Computed values

tetragonal Zn2Rh2Y in P4/mbm, no. 127; DFT-r2SCAN; real dielectric function ε1(633 nm): 3.6; dielectric loss factor ε″ at 633 nm wavelength: 18
hexagonal Zn2IrMg3Y3 in P-62m, no. 189; DFT-r2SCAN; real dielectric function ε1(633 nm): -5.7; dielectric loss factor ε″ at 633 nm wavelength: 13
K2Ag2TeSe4 in C2/m; r2SCAN+rVV10; real dielectric function ε1(633 nm): 17; dielectric loss factor ε″ at 633 nm wavelength: 10
Zr4In in Imma; DFT-r2SCAN; real dielectric function ε1(633 nm): -1.6; dielectric loss factor ε″ at 633 nm wavelength: 24
hexagonal Bi2Zr6P in P-62m, no. 189; DFT-r2SCAN; real dielectric function ε1(633 nm): -1.5; dielectric loss factor ε″ at 633 nm wavelength: 25
monoclinic Au5Mg in C2/m, no. 12; DFT-r2SCAN; real dielectric function ε1(633 nm): -13; dielectric loss factor ε″ at 633 nm wavelength: 6.2
tetragonal FeMn2Ge in P4/mmm, no. 123; DFT-r2SCAN; real dielectric function ε1(633 nm): 1.9; dielectric loss factor ε″ at 633 nm wavelength: 27
orthorhombic NiV in Pmma, no. 51; DFT-r2SCAN; real dielectric function ε1(633 nm): 6.6; dielectric loss factor ε″ at 633 nm wavelength: 32
hexagonal Ga3RhCa3Ge2 in P-62m, no. 189; DFT-r2SCAN; real dielectric function ε1(633 nm): 6.1; dielectric loss factor ε″ at 633 nm wavelength: 19
monoclinic Zr2ScAs3 in C2/m, no. 12; DFT-r2SCAN; real dielectric function ε1(633 nm): 6.8; dielectric loss factor ε″ at 633 nm wavelength: 10
tetragonal ZnIr3Mo2 in P4/mmm, no. 123; DFT-r2SCAN; real dielectric function ε1(633 nm): 3.3; dielectric loss factor ε″ at 633 nm wavelength: 36
Sr3P in R-3m; r2SCAN+rVV10; real dielectric function ε1(633 nm): 0.17; dielectric loss factor ε″ at 633 nm wavelength: 5.5
orthorhombic RuNb2B2 in Immm, no. 71; DFT-r2SCAN; real dielectric function ε1(633 nm): 1.1; dielectric loss factor ε″ at 633 nm wavelength: 21
cubic AlRuSc4 in F-43m, no. 216; DFT-r2SCAN; real dielectric function ε1(633 nm): 2.5; dielectric loss factor ε″ at 633 nm wavelength: 23
BaPd5Au7 in Imm2; DFT-r2SCAN; real dielectric function ε1(633 nm): -4.4; dielectric loss factor ε″ at 633 nm wavelength: 14
hexagonal Bi5TiLa3 in P63/mcm, no. 193; r2SCAN+rVV10; real dielectric function ε1(633 nm): 4.4; dielectric loss factor ε″ at 633 nm wavelength: 19
Pu2C3 in I-43d; DFT-r2SCAN; real dielectric function ε1(633 nm): 1.1; dielectric loss factor ε″ at 633 nm wavelength: 15
Rh3AuZn4 in Pmmm; DFT-r2SCAN; real dielectric function ε1(633 nm): -2.4; dielectric loss factor ε″ at 633 nm wavelength: 21
tetragonal ZnFe9Si2 in I4/mmm, no. 139; DFT-r2SCAN; real dielectric function ε1(633 nm): 1.0; dielectric loss factor ε″ at 633 nm wavelength: 24
hexagonal Al3Zn2Sr in P6/mmm, no. 191; DFT-r2SCAN; real dielectric function ε1(633 nm): -9.1; dielectric loss factor ε″ at 633 nm wavelength: 27
NbWPt14 in P4/mmm; DFT-r2SCAN; real dielectric function ε1(633 nm): -17; dielectric loss factor ε″ at 633 nm wavelength: 36
rhombohedral Cr3VHf2 in R-3m, no. 166; DFT-r2SCAN; real dielectric function ε1(633 nm): -4.6; dielectric loss factor ε″ at 633 nm wavelength: 34
L12 Al3Dy; DFT-r2SCAN; real dielectric function ε1(633 nm): 7.8; dielectric loss factor ε″ at 633 nm wavelength: 35
cubic Rh16Zr6Si7 in Fm-3m, no. 225; DFT-r2SCAN; real dielectric function ε1(633 nm): 1.6; dielectric loss factor ε″ at 633 nm wavelength: 25
monoclinic Al2MoTi2 in C2/m, no. 12; DFT-r2SCAN; real dielectric function ε1(633 nm): 1.9; dielectric loss factor ε″ at 633 nm wavelength: 26
hexagonal GaPt2Sc in P63/mmc, no. 194; DFT-r2SCAN; real dielectric function ε1(633 nm): 3.0; dielectric loss factor ε″ at 633 nm wavelength: 14
rhombohedral GaNiCaSr in R3m, no. 160; r2SCAN+rVV10; real dielectric function ε1(633 nm): -7.7; dielectric loss factor ε″ at 633 nm wavelength: 8.2
tetragonal Ga7Ni2Y2Ge in I4mm, no. 107; DFT-r2SCAN; real dielectric function ε1(633 nm): 0.36; dielectric loss factor ε″ at 633 nm wavelength: 31
hexagonal Ta3AsTe3 in P63/m, no. 176; DFT-r2SCAN; real dielectric function ε1(633 nm): 4.4; dielectric loss factor ε″ at 633 nm wavelength: 10
monoclinic RhMg3Y in P21/m, no. 11; DFT-r2SCAN; real dielectric function ε1(633 nm): -8.6; dielectric loss factor ε″ at 633 nm wavelength: 15
orthorhombic Ag2PtCa3 in Cmmm, no. 65; DFT-r2SCAN; real dielectric function ε1(633 nm): -11; dielectric loss factor ε″ at 633 nm wavelength: 9.6
orthorhombic Ta2ZrC3 in Immm, no. 71; DFT-r2SCAN; real dielectric function ε1(633 nm): -3.6; dielectric loss factor ε″ at 633 nm wavelength: 6.2